[HSE06-D3//r2SCAN+rVV10] HNMe2 adsorbed on AlN(0001), with OH on three in four of the top Al atoms and H2O on the rest, coverage 1.00 per nm², reacted: C2H8N (with H from the surface, unbound) (remark: not checked against measurements; the slab has an unscreened polarization field; the surface is metastable, as it has a lower form; other products may be lower): reaction energy for chemisorption from the gas, with reaction at the surface (negative = exothermic) = -1.12 eV
[r2SCAN] amorphous InGaZnO4 with a low mass density of 4.75 g cm⁻³, O atom (bonded to 1 In, 1 Ga and 1 Zn; 3.14 Å from the defect) at an O vacancy holding one H (charge +1; as H on metal; the missing O was bonded to 2 In and 1 Ga; nearest metals Ga at 1.7 Å, In at 2.2 Å, In at 2.3 Å, Ga at 3.0 Å and Zn at 3.1 Å) (remark: not checked against measurements; a learned potential made the glass; without the cell's charged background, about 0.2 eV higher per unit of positive charge; with the core hole its sign may differ): initial-state O 1s binding energy relative to the average for oxygen in the defect-free film = -0.43 eV, initial-state O 1s core-level shift (CLS) from the same atom's binding energy in the pristine structure = -0.44 eV
[PBEsol on HSE06 geometries] monoclinic zirconium oxide, cobalt substitutional on zirconium (Co_Zr), charge -1, spin 2, about C1 symmetry, nucleus: O with 3 Zr at 2.11 to 2.21 Å and 1 Co at 2.33 Å, 2.33 Å from the atom with the most spin: isotropic ¹⁷O hyperfine constant A_iso = -7.94 MHz, A_dip(¹⁷O) (A∥ = A_iso + 2A_dip) = -2.44 MHz, oxygen-17 quadrupole coupling constant (QCC) = -1.44 MHz, site spin magnetisation (Voronoi-cell integration) = 0.052 electrons
[RPBE] Nb self-diffusion along the Σ5 (210)[001] symmetric tilt grain boundary in bcc Nb (remark: the same calculation in r2SCAN missed its lab check): diffusion barrier of the Nb vacancy along [001] = 0.57 eV, diffusion barrier of the Nb vacancy along [1-20] = 1.37 eV, E_m of the Nb self-interstitial along [001] = 0.01 eV
[r2SCAN+rVV10] CoCl2(10-14) slab, reaction Co(OH)* + Cl* → Co vacancy + CoCl(OH)(g) at a top Co atom (originally bonded to 5 Cl), periodic surface cell, 1.49 nm² in area (remark: not checked against measurements): desorption energy of the etching product = 3.31 eV
[scalar-relativistic r2SCAN] osmium–thallium neutral-atom pair in isolation, lowest state found, E(AB) − E(A) − E(B) (remark: not checked against measurements; lacks spin-orbit coupling, which matters here): two-body interaction energy at 2 Å separation = 2.770 eV, two-body interaction energy at 2.2 Å separation = -0.591 eV, two-body interaction energy at 2.4 Å separation = -1.992 eV
[r2SCAN with half a core hole] a-In-Zn-O (cation ratio In:Zn = 1:5), O atom (neighbours Zn at 1.91 Å (which has 4 O), Zn at 1.96 Å (4 O), Zn at 2.01 Å (4 O), Zn at 2.24 Å (4 O)), no defects, quench #4, broadening = 1 eV, energy calibrated to expt. ZnO peak (remark: such values missed their lab check; a learned potential made the glass): photon energy at which the O K-edge absorption cross section first reaches 0.25 Mb = 531.48 eV, normalized first moment of the O K-edge XAS spectrum over 528–548 eV = 538.60 eV, location of the 1st of 3 maxima in the O K-edge absorption cross-section = 537.2 eV, O K-edge absorption peak energy (2nd of 3 peaks) = 542.8 eV, O K-edge absorption peak energy (3rd of 3 peaks) = 546.8 eV
[B3LYP-D4/C-PCM] the first transition state in the aqueous cleavage of the Si-O bond of SiF3-OSiH3 (a cluster model of SiO2) by HF, 1 further explicit water, etchant at 1 mol/L, associative path; at this point: Si-F forms and H transfer: length of the Si–O bond to the leaving group = 1.603 angstrom, imaginary frequency magnitude = 252 cm-1, incipient Si–F bond length = 2.144 angstrom, angle θ between the incipient bond and the bond to the leaving group (LG) = 84 °
[r2SCAN on HSE06 geometries] cubic diamond (carbon), nitrogen at a substitutional site adjacent to silicon at a substitutional site (N_C–Si_C), charge 0, spin 1/2, about Cs symmetry, nucleus: C with 4 C at 1.48 to 1.55 Å, 1.48 Å from the atom with the most spin, mean of 2 alike (remark: in a test radical the isotropic part was over 25% off the all-electron value): A_iso(¹³C) = -26.9 MHz, dipolar ¹³C hyperfine coupling constant T (A∥ = a_iso + 2T) = 0.97 MHz
[HISS] monoclinic hafnium dioxide, tungsten substitutional on hafnium adjacent to an interstitial hydrogen atom (W_Hf–H_i), M_tot = 2 μ_B at q = +1, M_tot = 1 μ_B at q = 0, metastable state at q = +1 (remark: the carrier changes its orbital on the way; one vibration describes it poorly; the carrier moves to other atoms on the way, and a lower barrier may exist; such barriers missed their lab check, and real ones can be far lower): ΔE_b for e⁻ capture (Marcus), initial charge state +1 = 0.02 eV
[HSE06 ΔSCF on r2SCAN+rVV10 geometries] hydroxylated anatase TiO2(001), with 4.7 terminal OH per nm², surface Ti atom (bonded to 5 O, and to O of the adsorbate; 1.6 Å below the adsorbate-free surface's top heavy atom; one of 3 alike) beside intact adsorbed Hf(OMe)4, coverage 0.78 per nm² (remark: its lab check passed, but had no case like this; the real surface's full reconstruction is left out; its calibration, in a metal, may not carry over; less sure for a transition metal in a compound): E_B(Ti 2p3/2) (adsorbate-free surface E_vac = 0, calibrated to one experimental line) = 463.74 eV
[RPBE//rev-vdW-DF2] reaction Al(dmap)(CH3)2* → Al(CH3)2* + dmap* on Al-terminated Ni2Al3(10-11), dmap: 1-dimethylamino-2-propoxide (remark: the barrier may be too low, as DFT didn't follow the whole path; DFT didn't follow the whole path): transition-state energy relative to the adsorbed reactant = 0.46 eV, apparent activation energy relative to the gas-phase reactant = 0.19 eV